AM05 predicts that La4SnSe3 (I4/mmm) (remark: doubtful: it includes the strain energy of another functional's geometry) has an energy of formation of -1.72 eV/atom.